Q: What does r²SCAN give for tetragonal MgZnSi2As4 in I-4, No. 82?
A: The high-frequency dielectric constant ε_∞ (r2SCAN) is 9.90.

Task: estimate the r2SCAN+rVV10 result for KBa2HfTe5 in Cmcm.
Answer: minimum plasma frequency over polarization directions 0.17 eV, plasma frequency anisotropy ω_p,mid/ω_p,max along the principal axes 0.04, flat-surface solar absorptance 65 %, light transmittance τ_v of a layer of thickness 200 nm under daylight illumination 8 %, localized surface plasmon resonance quality factor −ε_1/ε_2 at 555 nm 0.00 and reflectivity at 555 nm 30 %